Simulation summary

Calculations on Cs8Co2S5Br3 (space group Cm) with DFT (r2SCAN) (remark: the magnetic order is undecided) yield a magnetic moment per atom of 0.0 μB per atom.
Calculations on KEuOs4P4 (space group P4/mmm, tetragonal) with DFT (r2SCAN) yield a magnetic moment per atom of 0.7 μB per atom.
Calculations on CsNaTiO3 (space group Cmcm, orthorhombic) with hybrid DFT (HSE06) yield a magnetic moment per atom of 0.0 μB per atom.
Calculations on Gd2O2Se (space group P-3m1, trigonal) with DFT (r2SCAN) yield a magnetic moment per atom of 0.0 μB per atom.
Calculations on LiTlO2 (space group P2/m, monoclinic) with DFT (r2SCAN) yield a magnetic moment per atom of 0.0 μB per atom.
Calculations on Pd2CuCd (space group P4/mmm, tetragonal) with DFT (r2SCAN) yield a magnetic moment per atom of 0.0 μB per atom.
With DFT (r2SCAN), we obtain for LaEu2P2 (space group P-3m1, trigonal) a magnetic moment per atom of 3.0 μB per atom.
With DFT (r2SCAN), we obtain for HfOsPtSi (space group C2/m) a magnetic moment per atom of 0.0 μB per atom.
With r²SCAN+U, we obtain for LuCoO3 (space group Cmcm, orthorhombic) a magnetic moment per atom of 0.0 μB per atom.
Calculations on Hf2Ir6B (space group P4/mmm, tetragonal) with DFT (r2SCAN) yield a magnetic moment per atom of 0.0 μB per atom.
Calculations on KAu2Al2 (space group I4/mmm, tetragonal) with DFT (PBE) yield a magnetic moment per atom of 0.0 μB per atom.
With DFT (r2SCAN), we obtain for CaTiSiO5 (space group Cmme, orthorhombic) a magnetic moment per atom of 0.0 μB per atom.
With DFT (r2SCAN), we obtain for Cs2CdPdF6 (space group Fm-3m) a magnetic moment per atom of 0.0 μB per atom.
With DFT (r2SCAN), we obtain for Ac7CoN2 (space group P-3m1, trigonal) a magnetic moment per atom of 0.1 μB per atom.
With r²SCANh, we obtain for Mg3Cd2Te5 (space group C2, monoclinic) a magnetic moment per atom of 0.0 μB per atom.
With r²SCAN+rVV10, we obtain for Na2PdBr5 (space group P1, triclinic) a magnetic moment per atom of 0.0 μB per atom.
Calculations on La2CuSbS5 (space group Ima2, orthorhombic) with DFT (PBE) yield a magnetic moment per atom of 0.0 μB per atom.
Calculations on NaClF2 (space group R-3m, rhombohedral) with r²SCAN+rVV10 yield a magnetic moment per atom of 0.0 μB per atom.
Calculations on Mn(AsF6)F2 (space group C2/m, monoclinic) with r²SCAN+U yield a magnetic moment per atom of 0.0 μB per atom.
With HSEsol, we obtain for Cu2SiH2S4 (space group C2, monoclinic) a magnetic moment per atom of 0.0 μB per atom.
With DFT (r2SCAN), we obtain for ThMn2GeC (space group Cmcm, orthorhombic) a magnetic moment per atom of 0.0 μB per atom.
Calculations on Ti3TlH3 (space group Pm-3n, cubic) with DFT (r2SCAN) yield a magnetic moment per atom of 0.3 μB per atom.
Calculations on Ra(PF6)2 (space group C2, monoclinic) with r²SCAN+rVV10 yield a magnetic moment per atom of 0.0 μB per atom.
With DFT (r2SCAN), we obtain for La2Mn2Si2C (space group C2/m, monoclinic) a magnetic moment per atom of 0.0 μB per atom.
Calculations on Li13Cu2N5 (space group P6/mmm, hexagonal) with DFT (r2SCAN) yield a magnetic moment per atom of 0.0 μB per atom.
Calculations on NaLi3N4 (space group Pm) with DFT (r2SCAN) yield a magnetic moment per atom of 0.0 μB per atom.
With r²SCAN+rVV10, we obtain for spinel MgV2O4 a magnetic moment per atom of 0.0 μB per atom.
Calculations on LiLaTe2 (space group I41/amd, tetragonal) with r²SCAN+rVV10 yield a magnetic moment per atom of 0.0 μB per atom.
Calculations on Zr5Pb3 (space group P63/mcm, hexagonal) with DFT (PBE) yield a magnetic moment per atom of 0.0 μB per atom.
With DFT (r2SCAN), we obtain for Zr6Ta2C7 (space group Fm-3m, cubic) a magnetic moment per atom of 0.0 μB per atom.
With DFT (r2SCAN), we obtain for NaCu3Fe4O12 (space group Im-3, cubic) a magnetic moment per atom of 0.6 μB per atom.
With DFT (r2SCAN), we obtain for PaSi3 (space group Pm-3m) a magnetic moment per atom of 0.0 μB per atom.